Simulation summary

[LAK on r2SCAN geometries] amorphous InGaZnO4 with a low mass density of 5.24 g cm⁻³, In atom (bonded to 6 O; to 5 O without the defect; 2.72 Å from the defect) at interstitial H (charge +1; as a hydroxyl; nearest metals Zn at 2.4 Å, Zn at 2.4 Å, In at 2.7 Å, In at 2.7 Å and In at 2.7 Å) (remark: such values missed their lab check, which had only other elements; a learned potential made the glass): C_Q (e²qQ/h) of ¹¹⁵In = 189 MHz